Computed values

- CH$_{3}$C(CH)NC(CH$_{3}$)NC(CH$_{2}$)CH$_{2}$* dissociation to CH$_{3}$C(C)NC(CH$_{3}$)NC(CH$_{2}$)CH$_{2}$* + H* at the (111) surface of copper: optB88-vdW//rev-vdW-DF2 (remark: the same calculation in rev-vdW-DF2 missed its lab check) energy barrier for the surface reaction from the adsorbed initial state 1.79 eV
- am-HfO$_{2}$ with a surface OH concentration of 6.7 per nm², surface O atom (bonded to H and 3 Hf; 2.5 Å below the adsorbate-free surface's top heavy atom) beside reacted MeSO3H (split into CH3O3S (on Hf) and H (on O)), adsorbed at a surface density of 0.84 × 10¹⁴ per cm²: PBEsol ΔSCF on r2SCAN+rVV10 geometries (remark: its lab check passed, but had no case like this; one small patch, and a learned potential made the glass; other products may be lower) oxygen 1s ionisation energy referred to the adsorbate-free surface's vacuum level after calibration against a single measured line 536.84 eV, oxygen 1s core-electron binding energy shift (ΔCEBE) from the same level in the substrate 2.33 eV
- the reaction SiBr2Cl* → SiBrCl* + Br* on Si-terminated Mo3Si(110): optB88-vdW//rev-vdW-DF2 (remark: not checked against measurements) reaction energy for separately adsorbed reactants and products 0.06 eV
- PdIn (Pm-3m): r2SCAN + SOC (remark: not checked against measurements) product of bulk resistivity and electron mean free path, ρ₀λ, for constant mean free path 9.06 ×10⁻¹⁶ Ω m²
- Ir (Fm-3m), Br–vacancy complex: r2SCAN+rVV10 on rescaled r2SCAN geometries (remark: not checked against measurements; the small cell strains the interstitial, raising its energy) log₁₀(N$_{vac}$/N$_{host}$) for a trapped Br fraction of 0.5 at T = 100 °C -112.0, log₁₀(N$_{vac}$/N$_{host}$) for a trapped Br fraction of 0.5 at T = 400 °C -63.0, log₁₀(N$_{vac}$/N$_{host}$) for a trapped Br fraction of 0.5 at T = 800 °C -40.3
- O-enriched TiN(001)/monoclinic HfO$_{2}$(010)/TiN(001) heterostructure (O excess of 3.7 nm⁻²), O atom (bonded to 3 Hf at 2.07 to 2.27 Å; 2.3 Å from the defect's centre; 4.7 Å into the monoclinic HfO2(010) from the electrode's outer plane) at an O vacancy (4.3 Å into the monoclinic HfO2(010) from the electrode's outer plane) in a stack: LAK ΔSCF on r2SCAN geometries (remark: atoms' shifts narrowly missed their lab check; one small model of the interface; includes a wider rearrangement of the stack; the oxide's binding energies are probably too high) Fermi-level-referenced O 1s binding energy (calibrated with one measured line) 530.90 eV
- surface reaction PH$_{3}$* → PH$_{2}$* + H* on the Si-terminated IrSi(011) surface (axes b < a < c): optB88-vdW//rev-vdW-DF2 (remark: the same calculation in rev-vdW-DF2 missed its lab check; the saddle has no imaginary mode on a rigid slab) energy barrier for the surface reaction from the adsorbed initial state 0.33 eV, transition-state energy relative to the gas-phase reactant -0.86 eV
- W(110) + 7.1 O/nm² (adsorbed on the bare surface), surface unit cell of 0.85 nm²: r2SCAN+rVV10 mean Bader charge of added O bonded to 3 W -1.14 e, d(O-W), mean for added O bonded to 3 W 2.050 Å
- solid Yb(C5H5)3, molecular crystal, space group P212121, 4 formula units per primitive cell: r2SCAN+rVV10//rev-vdW-DF2 (remark: the same calculation in rev-vdW-DF2 missed its lab check on differences between like compounds; melting and decomposition are ignored) log10 vapour pressure (Pa) at 25 °C -5.7, log10 vapour pressure (Pa) at 125 °C -0.3, log10 vapour pressure (Pa) at 175 °C 1.4, log10 vapour pressure (Pa) at 225 °C 2.8, sublimation point at 1 Torr 473 K
- the aqueous cleavage of the Si-H bond of Si(GeH3)2(OH)-H (a cluster model of SiGe) by OH⁻, 3 further explicit waters, etchant at 1 mol/L, associative path: ωB97M-V/SMD//B3LYP-D4 (remark: this method missed its lab check) ΔE$_{elec}$ of the product complex vs. separated reactants -130.5 kJ/mol
- clean Ru(0001) surface, reaction [C4H7O]* + MoCl5 → Cl* + [C4H7O]MoCl4* at a full inhibitor layer of butanal (bound by butanal → C4H7O* + ½ H2; 3.8 per nm²), 1.57 nm² surface unit cell: rev-vdW-DF2//r2SCAN+rVV10 (remark: not checked against measurements) ΔE$_{r}$ for forming the adsorbed products from the non-interacting reactants -2.75 eV
- dissociative electron attachment to gas-phase SiH$_{2}$(SH) producing SiH$_{2}$⁻ and SH: B2GP-PLYP-D3(BJ)//ωB97X-D3(BJ) (remark: not checked against measurements) thermodynamic threshold energy at 0 K 1.85 eV
- monoclinic (P21/c) ZrO2 with Lu on 3.12% of the cation sites and Ta on 3.12% of the cation sites, stress-free, one quasi-random Zr30LuTaO64 cell: HSE06 ⟨ε^S⟩, static relative permittivity 19.4, minimum principal value of the static relative permittivity tensor at fixed strain 16.2, ε$_{2}$^S (static, ε$_{1}$^S ≤ ε$_{2}$^S ≤ ε$_{3}$^S, principal values) 20.1, highest principal static relative permittivity at constant strain 21.8
- amorphous SiO2 with 4.1 OH per nm², reaction O-H* + (O)2BCl* → (O)3B* + HCl (later ligand exchange; following O-H* + BCl3 → O-BCl2* + HCl and then O-H* + O-BCl2* → (O)2BCl* + HCl; the grafted B is bonded to two O of the surface), 1.45 nm² cell: transition-state theory on rev-vdW-DF2//r2SCAN+rVV10 (remark: r2SCAN+rVV10 missed its lab check on barriers; may be largely strain; one patch of a glass that a learned potential made) log10[k(100 °C)/s⁻¹], starting from the first state of the path -10.7, log10[k(200 °C)/s⁻¹], starting from the first state of the path -5.9, log10[k(300 °C)/s⁻¹], starting from the first state of the path -2.7, log10[k(400 °C)/s⁻¹], starting from the first state of the path -0.5
- adsorbed Si atom on Pd-terminated Pd$_{2}$Si(10-11) (Fe$_{2}$P type), most stable bulk-truncated termination: r2SCAN (remark: not checked against measurements; the crystal distorts easily, so it may depend on the cell) E$_{f}$^eff at 300 °C (relative to stoichiometric bulk) 0.78 eV
- low-density non-crystalline InGaZnO$_{4}$ (mass density 5.53 g/cm³), Ga atom (bonded to 4 O at 1.80 to 1.96 Å), defect-free quenched configuration #3: LAK on r2SCAN geometries (remark: such values missed their lab check; a learned potential made the glass) ⁷¹Ga QCC (C_Q) 17.8 MHz